Calculated properties

formula  space group  system  method  calculated band gap [eV]
BGaN2  P-6m2  -  hybrid DFT (HSE06)  2.52
PdNiAg2  Pmmm  -0.8% biaxial strain in the (010) plane  DFT (r2SCAN)  0.00
HfNbO8Ta2  Imm2  -3% [010] uniaxial strain, lateral dimensions fixed  DFT (r2SCAN)  0.00
Ga3AlSb4  Cm  +1.2% biaxial strain in the (001) plane  PBEsol+D3(BJ)  0.23
IrRu  R-3m  -  DFT (LDA)  0.00
HfZrRe2Si2  P-62m  -  DFT-PBE  0.00
SnSe (tin monoselenide)  -  two-dimensional structure, +1% equibiaxial in-plane strain  DFT-PBEsol  1.05
MgPbSSe  Pmm2  -  HSE06@PBE  0.66
AlN2Sc  P4/mmm  -  DFT-PBE  0.68
BGaNP  P3m1  -  GW (G0W0 from PBE)  1.32
WS2 (tungsten disulphide)  -  two-dimensional structure  HSE06+SOC  2.22
HfZrO4 (HZO)  P-4m2  at a pressure of 3 GPa  B3LYP  6.26